Computed values

Formula	Space group	System	Functional	Atomic volume [Å³ per atom]
BaBi₂O₄S₂	C2	-	HSE06	20.3
Pb2Sn2SeS2Te	Cm	-	vdW-DF2	32.7
InSbSeTe₂	P2₁/m	-	rVV10	35.0
AlInMgTe₄	I4̄	+1% [100] uniaxial strain	PET-OMat-S (machine-learned potential)	35.1